DFT results

Q: What does r²SCAN give for Cu3Ca3P2Sb [P-62m]?
A: The volume per atom is 18.9 Å^3/atom.

Q: What does GGA-PBEsol give for Cu2Pd6Ge [C2/m]?
A: The volume per atom is 13.9 Å^3/atom.

Task: estimate the r²SCAN result for a neutral rhodium vacancy in a sheet of RhTeBr (36-atom cell, from the pure elements) (remark: doubtful: it includes the strain energy of another functional's geometry).
Answer: energy of formation 1.89 eV

Q: What does PET-OMat-S (machine-learned potential) give for a neutral nickel vacancy (next to 3 P) in Ni2La2AsP [P-6m2] (24-atom cell, from the pure elements)?
A: The energy of formation is 0.79 eV.

Q: What does GGA-PBEsol give for TaNb7N8 [P-6m2]?
A: The volume per atom is 10.4 Å^3/atom.

Q: What does r²SCAN give for the (001) surface plane of plutonium ditelluride [P4/nmm] (8.7 Å film)?
A: The magnetic moment is 1.67 μ_B/atom.

Q: What does r²SCAN give for a tellurium-on-iodine substitution in AcSrO2I [I4mm] (1 in 5)?
A: The substitution energy E_sub is 2.31 eV.

Task: estimate the MACE-MPA-0 (machine-learned potential) result for Ti4CoAg [P4/mmm].
Answer: volume per atom 15.8 Å^3/atom